CeHg3 (P63/mmc, #194) | r²SCAN | plasma frequency 3.55 eV | rms Fermi velocity 4.18 ×10⁵ m/s | resistivity times mean free path 17.3 ×10⁻¹⁶ Ω m² | lowest plasma frequency 3.32 eV | highest plasma frequency 3.67 eV | resistivity times mean free path along best axis 16.3 ×10⁻¹⁶ Ω m²
La2Cu3Ga4Ge (P-4m2, #115) | r²SCAN | plasma frequency 4.53 eV | rms Fermi velocity 6.22 ×10⁵ m/s | resistivity times mean free path 15.8 ×10⁻¹⁶ Ω m² | lowest plasma frequency 3.08 eV | highest plasma frequency 5.11 eV | resistivity times mean free path along best axis 12.7 ×10⁻¹⁶ Ω m²
YPdAl3 (P21/m, #11) | r²SCAN | plasma frequency 4.50 eV | rms Fermi velocity 6.30 ×10⁵ m/s | resistivity times mean free path 15.8 ×10⁻¹⁶ Ω m² | lowest plasma frequency 3.02 eV | highest plasma frequency 5.98 eV | resistivity times mean free path along best axis 9.08 ×10⁻¹⁶ Ω m²
Mg4In3Ga2 (C2/m) | r²SCAN | plasma frequency 6.29 eV | rms Fermi velocity 10.4 ×10⁵ m/s | resistivity times mean free path 13.9 ×10⁻¹⁶ Ω m² | lowest plasma frequency 4.45 eV | highest plasma frequency 7.23 eV | resistivity times mean free path along best axis 10.9 ×10⁻¹⁶ Ω m²
LaSc2Zn9 (R-3m) | r²SCAN | plasma frequency 3.96 eV | rms Fermi velocity 4.05 ×10⁵ m/s | resistivity times mean free path 13.6 ×10⁻¹⁶ Ω m² | lowest plasma frequency 3.87 eV | highest plasma frequency 4.00 eV | resistivity times mean free path along best axis 13.1 ×10⁻¹⁶ Ω m²
Ca5Pd6Ge6 (Im-3m, #229) | r²SCAN | plasma frequency 3.93 eV | rms Fermi velocity 6.33 ×10⁵ m/s | resistivity times mean free path 21.4 ×10⁻¹⁶ Ω m²
CuInSeS (R3m, #160) | r²SCAN | plasma frequency 1.16 eV | rms Fermi velocity 2.63 ×10⁵ m/s | resistivity times mean free path 107 ×10⁻¹⁶ Ω m² | lowest plasma frequency 0.92 eV | highest plasma frequency 1.26 eV | resistivity times mean free path along best axis 89.0 ×10⁻¹⁶ Ω m²
Ta2NbFe8Al (P3m1) | r²SCAN | plasma frequency 2.27 eV | rms Fermi velocity 1.94 ×10⁵ m/s | resistivity times mean free path 20.7 ×10⁻¹⁶ Ω m² | lowest plasma frequency 2.16 eV | highest plasma frequency 2.33 eV | resistivity times mean free path along best axis 20.3 ×10⁻¹⁶ Ω m²
TiV5W6 (Immm, #71) | r²SCAN | plasma frequency 6.34 eV | rms Fermi velocity 4.86 ×10⁵ m/s | resistivity times mean free path 6.63 ×10⁻¹⁶ Ω m² | lowest plasma frequency 5.80 eV | highest plasma frequency 7.26 eV | resistivity times mean free path along best axis 5.22 ×10⁻¹⁶ Ω m²
TaNb2W (Fm-3m, #225) | r²SCAN | plasma frequency 8.50 eV | rms Fermi velocity 6.92 ×10⁵ m/s | resistivity times mean free path 4.98 ×10⁻¹⁶ Ω m²
Ba2SnGe2 (Cmmm, #65) | r²SCAN | plasma frequency 3.57 eV | rms Fermi velocity 6.77 ×10⁵ m/s | resistivity times mean free path 27.4 ×10⁻¹⁶ Ω m² | lowest plasma frequency 3.10 eV | highest plasma frequency 4.29 eV | resistivity times mean free path along best axis 18.9 ×10⁻¹⁶ Ω m²
SrRhSi2 (Cmcm, #63) | r²SCAN | plasma frequency 4.41 eV | rms Fermi velocity 6.75 ×10⁵ m/s | resistivity times mean free path 17.8 ×10⁻¹⁶ Ω m² | lowest plasma frequency 3.24 eV | highest plasma frequency 5.52 eV | resistivity times mean free path along best axis 11.9 ×10⁻¹⁶ Ω m²
CaTa4Se8 (R-3m) | r²SCAN | plasma frequency 3.28 eV | rms Fermi velocity 4.34 ×10⁵ m/s | resistivity times mean free path 22.6 ×10⁻¹⁶ Ω m² | lowest plasma frequency 1.08 eV | highest plasma frequency 3.94 eV | resistivity times mean free path along best axis 16.1 ×10⁻¹⁶ Ω m²
Cr3N (C2221, #20) | r²SCAN | plasma frequency 2.51 eV | rms Fermi velocity 2.61 ×10⁵ m/s | resistivity times mean free path 22.2 ×10⁻¹⁶ Ω m² | lowest plasma frequency 1.19 eV | highest plasma frequency 2.97 eV | resistivity times mean free path along best axis 15.8 ×10⁻¹⁶ Ω m²
Ca2RhGa2 (C2/m, #12) | r²SCAN | plasma frequency 3.01 eV | rms Fermi velocity 4.29 ×10⁵ m/s | resistivity times mean free path 24.9 ×10⁻¹⁶ Ω m² | lowest plasma frequency 1.89 eV | highest plasma frequency 3.96 eV | resistivity times mean free path along best axis 15.2 ×10⁻¹⁶ Ω m²
Ti2MoSi6 (C222, #21) | r²SCAN | plasma frequency 3.65 eV | rms Fermi velocity 5.10 ×10⁵ m/s | resistivity times mean free path 21.5 ×10⁻¹⁶ Ω m² | lowest plasma frequency 3.49 eV | highest plasma frequency 3.86 eV | resistivity times mean free path along best axis 19.8 ×10⁻¹⁶ Ω m²
Mg8Ga2Ge (C2/m) | r²SCAN | plasma frequency 4.45 eV | rms Fermi velocity 7.61 ×10⁵ m/s | resistivity times mean free path 20.1 ×10⁻¹⁶ Ω m² | lowest plasma frequency 4.19 eV | highest plasma frequency 4.83 eV | resistivity times mean free path along best axis 17.7 ×10⁻¹⁶ Ω m²
ZrFe2CP (Cmcm, #63) | r²SCAN | plasma frequency 1.89 eV | rms Fermi velocity 1.83 ×10⁵ m/s | resistivity times mean free path 28.0 ×10⁻¹⁶ Ω m² | lowest plasma frequency 1.85 eV | highest plasma frequency 1.95 eV | resistivity times mean free path along best axis 25.9 ×10⁻¹⁶ Ω m²
Pd2InSb (P21/c, #14) | r²SCAN | plasma frequency 4.21 eV | rms Fermi velocity 7.31 ×10⁵ m/s | resistivity times mean free path 21.0 ×10⁻¹⁶ Ω m² | lowest plasma frequency 3.90 eV | highest plasma frequency 4.43 eV | resistivity times mean free path along best axis 19.1 ×10⁻¹⁶ Ω m²
MnPd5In4 (P4/mmm) | r²SCAN | plasma frequency 6.54 eV | rms Fermi velocity 8.89 ×10⁵ m/s | resistivity times mean free path 10.7 ×10⁻¹⁶ Ω m² | lowest plasma frequency 5.91 eV | highest plasma frequency 6.83 eV | resistivity times mean free path along best axis 9.66 ×10⁻¹⁶ Ω m²
Ag3RhF7 (Cm) | r²SCAN | plasma frequency 0.78 eV | rms Fermi velocity 0.74 ×10⁵ m/s | resistivity times mean free path 66.7 ×10⁻¹⁶ Ω m² | lowest plasma frequency 0.59 eV | highest plasma frequency 0.99 eV | resistivity times mean free path along best axis 41.2 ×10⁻¹⁶ Ω m²
Ti5CuSn3 (P63/mcm, #193) | r²SCAN | plasma frequency 2.43 eV | rms Fermi velocity 2.51 ×10⁵ m/s | resistivity times mean free path 22.2 ×10⁻¹⁶ Ω m² | lowest plasma frequency 1.86 eV | highest plasma frequency 3.29 eV | resistivity times mean free path along best axis 12.7 ×10⁻¹⁶ Ω m²
Cs3Sr(BO3)2 (P-3m1, #164) | r²SCAN | plasma frequency 0.66 eV | rms Fermi velocity 0.81 ×10⁵ m/s | resistivity times mean free path 93.0 ×10⁻¹⁶ Ω m² | lowest plasma frequency 0.13 eV | highest plasma frequency 0.80 eV | resistivity times mean free path along best axis 63.0 ×10⁻¹⁶ Ω m²
Ti4ZnGa5 (P4/m, #83) | r²SCAN | plasma frequency 3.21 eV | rms Fermi velocity 3.38 ×10⁵ m/s | resistivity times mean free path 17.8 ×10⁻¹⁶ Ω m² | lowest plasma frequency 2.95 eV | highest plasma frequency 3.34 eV | resistivity times mean free path along best axis 17.3 ×10⁻¹⁶ Ω m²